Simulation summary

Crystal & System & Functional & Remark & Quadrupole coupling C_Q of ¹⁷O [MHz] & Field-gradient asymmetry η \\
\hline
amorphous InGaZnO$_4$ with a low mass density of 5.53 g cm⁻³ & O atom (bonded to 3 Ga; 3.93 Å from the defect) at an O vacancy (charge +2; the missing O was bonded to 1 Ga and 2 Zn; nearest metals Zn at 2.2 Å, Ga at 2.3 Å, Zn at 2.5 Å, Zn at 3.1 Å and Ga at 3.7 Å) & DFT (r2SCAN) & such values missed their lab check; a learned potential made the glass & 4.63 & 0.55 \\